First-principles data

HISS gives a normal Ga–O bond near the HfO2/GaN interface on the (0001) face (0.0 Å into the GaN from interface 1, the Ga face, (0001), of GaN against HfO2, total charge 0, reaction: among the atoms of Ga-O + H2, a step that breaks O-Hf, O-Hf, Hf-O, Hf-O, Hf-H, Hf-O, O-Hf and H-H and forms O-H, O-Hf, Hf-O, O-Hf, Hf-O, Hf-O, Hf-H and Hf-O) (remark: one path at one site in one model; may include a change elsewhere in the stack; not checked against measurements) a formation energy of the initial state from the neutral site and gas-phase H2 of 1.02 eV and a relative energy of the final state (zero: separated neutral site and H2 gas molecule) of 0.83 eV.

RPBE predicts that V_O close to the interface of SiO2 with unstrained Si0.25Ge0.75(001) (1.4 Å into the amorphous SiO2 from interface 1, total charge 0, reaction: Si-Si + H2 → Si-H + H-Si) (remark: one path at one site in one model; the reactants have a lower arrangement; not checked against measurements) has a formation energy of the initial state from the neutral site and gas-phase H2 of 0.26 eV.

HSE06 predicts that a regular Si-O bond near the interface of SiO2 on the polar faces of Al0.25Ga0.75N (1.4 Å into the amorphous SiO2 from interface 2, the N face, (000-1), of Al0.25Ga0.75N against SiO2, total charge 0, reaction: Si-O + H2 → Si-H + H-O) (remark: one path at one site in one model; the bonds that change differ from those named; the reactants have a lower arrangement; not checked against measurements) has a formation energy of the initial state from the neutral site and gas-phase H2 of 0.07 eV.

RPBE gives regular Ga–O bond, near-interface, SiO2 on GaN polar faces (0.0 Å into the GaN from interface 1, the Ga face, (0001), of GaN against SiO2, total charge 0, reaction: Ga-O + H2 → Ga-H + H-O) (remark: one path at one site in one model; an end point may not be fully relaxed; not checked against measurements) a formation energy of the initial state from the neutral site and gas-phase H2 of 0.28 eV, a ΔETS vs. neutral site + H2(g) of 0.44 eV and a relative energy of the final state (zero: separated neutral site and H2 gas molecule) of -0.51 eV.

RPBE predicts that a vacant oxygen site near the boundary between (11-20)-oriented ZnO and its amorphous Al2O3 overlayer (3.8 Å into the ZnO from interface 1, total charge 0, reaction: the O vacancy + H2 → 2 H on its cations) (remark: one path at one site in one model; not checked against measurements) has a formation energy of the initial state from the neutral site and gas-phase H2 of 2.32 eV, a ΔETS vs. neutral site + H2(g) of 2.69 eV and a relative energy of the final state (zero: separated neutral site and H2 gas molecule) of 1.35 eV.

RPBE gives an unbroken Al-O bond near the Al2O3-on-4H-SiC(0001) interface (1.3 Å into the amorphous Al2O3 from interface 1, the Si face, (0001), of 4H-SiC against Al2O3, total charge 0, reaction: Al-O + H2 → Al-H + H-O) (remark: one path at one site in one model; the bonds that change differ from those named; not checked against measurements) a formation energy of the initial state from the neutral site and gas-phase H2 of 1.08 eV, a ΔETS vs. neutral site + H2(g) of 2.21 eV and a relative energy of the final state (zero: separated neutral site and H2 gas molecule) of 1.92 eV.

HSE06 predicts that V_O near the a-La2O3/a-SiO2 interface (1.2 Å into the amorphous SiO2 from interface 1, total charge 0, reaction: Si-Si + H2 → Si-H + H-Si) (remark: one path at one site in one model; may include a change elsewhere in the stack; not checked against measurements) has a formation energy of the initial state from the neutral site and gas-phase H2 of 0.11 eV, a ΔETS vs. neutral site + H2(g) of 2.30 eV and a relative energy of the final state (zero: separated neutral site and H2 gas molecule) of -0.36 eV.

HISS gives oxygen vacancy near the interface of silicon (001) with HfSiO4 (2.7 Å into the amorphous HfSiO4 from interface 1, the upper (001) face of Si against HfSiO4, total charge 0, reaction: the O vacancy + H2 → 2 H on its cations) (remark: one path at one site in one model; an end point may not be fully relaxed; not checked against measurements) a formation energy of the initial state from the neutral site and gas-phase H2 of 0.15 eV.

r2SCAN predicts that an O vacancy near the interface of orthorhombic Hf0.5Zr0.5O2(100) on amorphous Al2O3 (2.1 Å into the orthorhombic Hf0.5Zr0.5O2 from interface 1, total charge 0, reaction: among the atoms of the O vacancy + H2, a step that breaks Zr-H, Hf-H and Al-O and forms Zr-H, Hf-O and O-H) (remark: one path at one site in one model; not checked against measurements) has a formation energy of the initial state from the neutral site and gas-phase H2 of -0.88 eV.